First-principles data

compound & symmetry & system & theory & remark & result \\
\hline
gas-phase VOCl₃ + (CH₃)₂NNH₂ ⟶ VO(CH₃N(CH₃)NH)Cl₂ + HCl & - & - & transition-state theory with Eckart tunneling on r²SCAN-D4//ωB97X-D3(BJ) & the same calculation in ωB97M-V missed its lab check on rates; overstated, as the saddle lies below the reactants & log10 k at 100 °C (high-pressure limit, k in cm³ molecule⁻¹ s⁻¹) -13.7; log10 k at 200 °C (high-pressure limit, k in cm³ molecule⁻¹ s⁻¹) -14.1; log10 k at 300 °C (high-pressure limit, k in cm³ molecule⁻¹ s⁻¹) -14.4; log10 k at 400 °C (high-pressure limit, k in cm³ molecule⁻¹ s⁻¹) -14.5 \\
Zr adatom on a free-standing 1T-SnS$_{2}$ monolayer with a nearest-neighbour S divacancy across the layer, one vacancy in the top and one in the bottom face & - & - & rev-vdW-DF2 on r²SCAN+rVV10 geometries & the same calculation in r2SCAN+rVV10 missed its lab check & energy of the transition state for crossing the sheet, with the free atom as zero -6.33 eV; saddle-point energy for permeation through the sheet, relative to an adatom on the pristine sheet 0.61 eV \\
the reaction SiH3N(CH3)2* → N(CH3)2* + SiH3* on Si-terminated NbSi2(10-12) precovered with 16.3 F per nm² & - & 1.53 nm² cell & harmonic transition-state theory on rev-vdW-DF2 & this method missed its lab check on clean surfaces' barriers; the surface itself rearranges; it may split as it lands; the layer has a lower arrangement that the search missed; a structure isn't fully relaxed; the layer rearranges into a higher form than its reference, and a lower one may exist; may include a further rebuilding of the surface; the barrier may be too low, as DFT didn't follow the whole path; may be too fast, as any rise to the separated fragments isn't counted & log10 of the rate constant of the forward reaction in s⁻¹ at 200 °C -12.0; log10 of the rate constant of the forward reaction in s⁻¹ at 300 °C -7.8; log10 of the rate constant of the forward reaction in s⁻¹ at 400 °C -4.8 \\
2H-MoS2 & P63/mmc & Cl on S's site next to P on S's site, 2H polytype, at the measured lattice, charge 0, atom: Mo with 4 S at 2.39 to 2.40 Å, 1 P at 2.43 Å and 1 Cl at 2.46 Å, 2.4 Å from the defect & r²SCAN ΔSCF & such values missed their lab check, which had only other elements & Mo 3d core-level binding energy shift from the defect-free crystal -0.09 eV; initial-state Mo 3d binding-energy shift with respect to the pristine crystal -0.07 eV; ΔE$_{B}$(Mo 3d) due to final-state effects (vs. the pristine host) -0.02 eV \\
hydroxylated monoclinic HfO$_{2}$($\bar{1}$11) with 2.3 singly coordinated and 2.3 bridging OH per nm², after OH-for-Cl exchange at 4.6 per nm² & - & one impact of a neutral 25 eV Ar atom, perpendicular incidence, target point 0.1 Å from the highest Hf, line 1.97 Å from Cl lying 1.2 Å above the top and 0.10 Å from Hf lying 0.3 Å below the top, substrate at 0 K, snapshot at the projectile's force maximum & r2SCAN & not checked against measurements; one trajectory, not a mean & PE vs. resting slab + distant projectile 18.43 eV \\
the gas-phase ligand exchange TaBr5 + Al(N(CH3)2)3 → Ta(N(CH3)2)Br4 + Al(N(CH3)2)2Br & - & - & PW6B95-D3(BJ)//ωB97X-D3(BJ) & not checked against measurements & reaction enthalpy ΔH$_{r}$ (298 K) -77.6 kJ/mol \\
gas-phase dissociative ionization e⁻ + RhCp(OH2) → RhCp⁺ + H2O + 2 e⁻ & - & - & CCSD(T)//ωB97X-D3(BJ) & not checked against measurements & thermochemical threshold E$_{th}$(0 K) 7.09 eV \\
MoPt2-type Pt$_{2}$W & - & - & r²SCAN + SOC + Boltzmann transport & the same calculation in r2SCAN missed its lab check & phonon-limited electron mean free path at 295 K along the a axis, calculated as ρλ divided by the phonon-limited resistivity 5.02 nm; electron mean free path in the b direction at 295 K, as the ρλ product over the electron-phonon resistivity 5.20 nm; electron mean free path λ along c at 295 K, from the ρλ product and the phonon-limited resistivity 4.62 nm; current-weighted electron MFP along a at 295 K 6.44 nm; b-axis electron mean free path at 295 K (current-weighted average) 5.42 nm; c-axis electron mean free path at 295 K (current-weighted average) 5.15 nm \\
tetragonal perovskite BTO & - & Na at the Ba position ($\mathrm{Na_{Ba}}$) & DD-RSH-CAM & the perfect host is probably unstable at 0 K; this method missed its lab check & (1+/1−) CTL above the VBM 1.18 eV; (1+/1−) CTL below the CBM 3.13 eV \\
m-ZrO$_{2}$($\bar{1}$11) fluorinated to 18.0 F per nm² & - & ligand transfer F* + Sn(acac)2 → acac* + SnF(acac), which hands acac to a top Zr atom (originally bonded to 5 F and 3 O), surface unit cell of 1.33 nm² & HSE06-D3(BJ)//r²SCAN+rVV10 & not checked against measurements; the starting site has a lower form; the surface is metastable, as it has a lower form & lowest bound-state energy found, referenced to the separated reactants -2.79 eV; reaction energy from the most strongly bound state found to the separated products 2.01 eV \\
In-Zn-O in the amorphous phase (In:Zn at. ratio 5:1) & - & O atom (bonded to 3 In and 1 Zn; 3.03 Å from the defect) at an O vacancy holding two H (charge 0; as two H on metals; the missing O was bonded to 3 In; nearest metals In at 1.8 Å, In at 2.3 Å, In at 2.4 Å, In at 3.1 Å and In at 3.3 Å) & r2SCAN & such values missed their lab check; a learned potential made the glass & nuclear quadrupole coupling constant C_Q of ¹⁷O 1.98 MHz; electric-field-gradient (EFG) asymmetry η 0.87 \\
amorphous oxide with a metal composition of In:Ga:Zn = 1:2:1 & - & O atom (neighbours Ga at 1.78 Å (which has 4 O), Ga at 1.80 Å (4 O); 3.77 Å from the defect) at an O vacancy (charge 0; the missing O was bonded to 1 In and 2 Ga; nearest metals Ga at 1.4 Å, Ga at 1.5 Å, In at 3.3 Å, In at 3.4 Å and Ga at 3.5 Å), 1 eV line broadening, absolute energy scale set by the measured peak of ZnO & LAK with a full core hole on r²SCAN geometries & not checked against measurements; a learned potential made the glass; includes a lasting rearrangement of the glass & O K-edge absorption cross section at the 1st of 4 peaks 0.94 Mb; absolute height of the 2nd of 4 peaks in the oxygen K-edge absorption spectrum 0.79 Mb; O K-edge XANES peak cross-section (peak 3 of 4) 0.43 Mb; O K-edge absorption cross section at the 4th of 4 peaks 0.43 Mb \\
reaction Ir(CH$_{2}$CHCH$_{2}$)$_{2}$* + O* → Ir(CH$_{2}$CHCH$_{2}$)(CH$_{2}$CHCH)* + OH* on the Ir(100) surface & - & - & r²SCAN+rVV10//rev-vdW-DF2 & the same calculation in rev-vdW-DF2 missed its lab check & E$_{a}$ relative to separately adsorbed reactants 0.77 eV \\
amorphous oxide with a metal composition of In:Ga:Zn = 1:3:6 & - & Zn atom (bonded to 4 O at 1.94 to 2.04 Å), quenched sample no. 7, free of defects & LAK on r²SCAN geometries & such values missed their lab check; a learned potential made the glass & ⁶⁷Zn C_Q 22.8 MHz \\
H-Si(111) surface & - & reaction Cl(g) + H* → HCl(g) (abstraction by a radical) at a surface Si atom, 1.15 nm² surface cell & RPBE//r²SCAN+rVV10 & not checked against measurements; other bonds change too & ΔE from infinitely separated reactants to infinitely separated products -1.15 eV; relative energy of the adsorbed product state before desorption (separated reactants = 0) -1.17 eV; desorption energy E$_{des}$ of the gaseous product 0.02 eV \\
layered hexagonal (held flat) AlN with Ga on 8.33% of the cation sites and La on 8.33% of the cation sites & - & stress-free, one quasi-random Al40Ga4La4N48 cell & LDA & not checked against measurements & cell length a 3.359 angstrom; c lattice parameter 4.301 angstrom \\
oxygen vacancy with F added, close to the interface between SiO$_{2}$ and Si(001) (model 3) & - & 5.6 Å into the a-SiO$_{2}$ from interface 1 & HISS & one site in one model; the same calculation in HSE06 missed its lab check & ε(+1/0) − E$_{VBM}$, Si 1.19 eV \\
In-Zn-O in the amorphous phase (In:Zn at. ratio 2:1) & - & In atom (bonded to 5 O; 3.98 Å from the defect) at an O vacancy with one H 3.7 Å away (charge -1; as H on metal; the missing O was bonded to 1 In and 2 Zn; the metals nearest to the vacant site are Zn at 1.7 Å, In at 1.8 Å, Zn at 1.8 Å, Zn at 3.0 Å and In at 3.4 Å) & HSE06 on r²SCAN geometries & such values missed their lab check, which had only other elements; a learned potential made the glass; it may ionize in a larger cell; metals trap two of the electrons, and in HSE06 such forms are almost never as stable as charge +1 & ¹¹⁵In NQCC (C_Q) -114 MHz \\
second reaction intermediate of aqueous-phase cleavage of Si(SiH$_{3}$)$_{3}$-SiH$_{3}$, a silicon cluster model, at the Si-Si bond by the OH⁻ anion & - & 3 further explicit waters, etchant at 1 mol/L, associative path; at this point: with the bond broken and a new group on the center & B3LYP-D4/C-PCM & - & interatomic distance r(Si-Si) for the bond to the departing group 2.937 angstrom; new-bond length d(Si–O) 1.752 angstrom; angle between the newly bound group and the leaving group at the reaction center 177 degrees \\
β-phase ZrF$_{4}$($\bar{1}$11) & - & ligand transfer F* + AlH(CH3)2 → H* + AlF(CH3)2, which hands H to a top Zr atom (originally bonded to 6 F), surface unit cell of 1.80 nm² & HSE06-D3(BJ)//r²SCAN+rVV10 & not checked against measurements & energy of adsorption before the reaction step (negative if bound) -1.55 eV; ΔE$_{r}$ from isolated reactants to desorbed products 0.52 eV; reaction energy with products still adsorbed, relative to the separated reactants -1.13 eV; desorption energy (E$_{des}$) of the gas-phase product 1.66 eV; reaction energy from the separated reactants to the separated products, in the surface's lowest form found 0.34 eV \\
a-HfO$_{2}$ on a-In$_{2}$O$_{3}$ & - & O vacancy with added N (charge +5; 1.6 Å into the amorphous In2O3 from the interface; nearest its centre are N at 0.0 Å, O at 1.2 Å and O at 1.2 Å) in a stack & PBEsol on HSE06 geometries & atoms' shifts narrowly missed their lab check; one small model of the interface; includes a wider rearrangement of the stack; atoms move off their sites & defect-induced initial-state ΔE$_{B}$(O 1s) for one atom at a distance of 3.1 Å from the defect center 0.75 eV; defect-induced initial-state ΔE$_{B}$(In 3d) for one atom at a distance of 3.1 Å from the defect center 0.79 eV; defect-induced initial-state ΔE$_{B}$(O 1s) for one atom at a distance of 3.2 Å from the defect center 1.02 eV; defect-induced initial-state ΔE$_{B}$(Hf 4f) for one atom at a distance of 3.3 Å from the defect center 0.56 eV; initial-state O 1s core-level shift (CLS) in binding energy due to the defect for a single atom at 3.4 Å from its centre (lower in value of 2 inequivalent sites there) 0.43 eV; initial-state O 1s core-level shift (CLS) in binding energy due to the defect for a single atom at 3.4 Å from its centre (higher in value of 2 inequivalent sites there) 0.61 eV \\
amorphous oxide with a metal composition of In:Ga:Zn = 1:3:2 & - & O atom (of a hydroxyl; neighbours Zn at 2.07 Å (which has 4 O), In at 2.12 Å (5 O); H at 0.974 Å; 0.97 Å from the defect) at interstitial H (charge +1; as a hydroxyl; nearest metals Zn at 2.4 Å, Zn at 2.5 Å, In at 2.6 Å, Ga at 2.6 Å and In at 2.7 Å) & LAK with a full core hole on r²SCAN geometries & such values missed their lab check; a learned potential made the glass & chemical shift of the O K absorption edge onset vs. the same atom with the defect absent 1.59 eV; defect-induced shift of the same atom's O K-edge absorption centroid 0.37 eV \\
SiH$_{3}$ on the Si-terminated IrSi(011) surface (axes b < a < c) with a precoverage of 5.1 F per nm² & - & 1.57 nm² surface supercell & rev-vdW-DF2 & - & shortest Si–Ir bond length between adsorbate and surface 2.37 angstrom; shortest H–Ir bond length between adsorbate and surface 1.69 angstrom; largest Si-H bond length inside the adsorbate 1.85 angstrom \\
α-cristobalite SiO2(101) with 4.9 single silanols per nm² & - & loss peak (mostly the rock of CH3 bonded to N) in the infrared difference spectrum (after less before, reacting groups only, field normal to the surface, 20 cm-1 line width) of the step O-Hf(NEtMe)(OH)2* + H2O → O-Hf(OH)3* + HNEtMe (earlier: Hf(NEtMe)4 binds at O-H and loses NEtMe as HNEtMe, then H2O replaces the grafted group's NEtMe with OH, releasing HNEtMe (twice)), 1.6 nm² cell & r²SCAN+rVV10 & such values missed their lab check in r2SCAN+rVV10; the product may have lower forms & vibrational frequency in the harmonic approximation 1243 cm^-1 \\